First-principles data

Formula  Method  Remark  Static dielectric constant
amorphous Hf58Si34Ta8 oxide  DFT (r2SCAN)  a learned potential made the glass  11.806
a-Hf0.83Zr0.17O2  DFT (r2SCAN)  a learned potential made the glass  19.467
amorphous Al2O3/Ta2O5-doped ZrO2 (12.7 mol% Al2O3 and 7.8 mol% Ta2O5)  DFT (r2SCAN)  a learned potential made the glass  21.203
amorphous Al56Si26Zn18 oxide  DFT (r2SCAN)  a learned potential made the glass  7.696